decomposition of adsorbed CCHCH2CCCHCHC to adsorbed CHCHCCCH2CHC and adsorbed atomic carbon on the Ir(111) surface was studied in optB88-vdW//rev-vdW-DF2 (remark: not checked against measurements), where its energy change of the surface reaction, each species adsorbed on its own equals 0.44 eV.

Within RPBE//rev-vdW-DF2, the loss of one H atom from adsorbed SiH3CH2CHCH2 to the Ni/Si-terminated NiSi(111) surface, leaving SiH2CH2CHCH2* and H* (remark: not checked against measurements) is found to have an energy change of the surface reaction, each species adsorbed on its own of -0.80 eV.

the reaction cyclo[CH(O)CHCH2CH2CHCH]* → chd* + O* on Rh(211) (chd: 1,3-cyclohexadiene) was studied in optB88-vdW//rev-vdW-DF2 (remark: not checked against measurements), where its energy change of the surface reaction, each species adsorbed on its own equals -1.41 eV.

Within ωB97M-V//r2SCAN+rVV10, the reaction O-H* + GaCl3 → O-GaCl2* + HCl on a-SiO2 with a surface OH coverage of 4.1 per nm² (simulation cell cross-section 1.45 nm²) (remark: not checked against measurements; one patch of a glass that a learned potential made; the reference surface relaxed to a lower form; the slab has a lower form) is found to have a reaction energy from the separated reactants to the adsorbed products of -0.49 eV, an energy of the separated products relative to the separated reactants of -0.19 eV and a gaseous product desorption energy of 0.30 eV.